We ran HSE06 on Mo-doped 2H-WSe2 monolayer (free-standing) with Mo replacing W and a neighbouring adsorbed H atom (remark: the same atoms are lower as another defect; a lower bound, as the guest's own compounds aren't counted; not checked against measurements) and found that its neutral-state formation energy ΔHf (W-rich limit, Mo in equilibrium with bcc Mo and H with H2 gas) is 1.43 eV and its neutral-state formation energy ΔHf (Se-rich limit, Mo in equilibrium with bcc Mo and H with H2 gas) is -0.51 eV.
When the gas-phase reaction PCl3 + NH3 → PCl2(NH2) + HCl is calculated with transition-state theory on ωB97M-V//PBE0-D3(BJ) (remark: not checked against measurements; the barrier from the reactants' complex may be much higher), the log10(k_obs/s⁻¹) under pseudo-first-order conditions, 100 Pa co-reactant, 200 °C is -1.8, the log10(k_obs/s⁻¹) under pseudo-first-order conditions, 100 Pa co-reactant, 300 °C is -1.0 and the log10(k_obs/s⁻¹) under pseudo-first-order conditions, 100 Pa co-reactant, 400 °C is -0.5.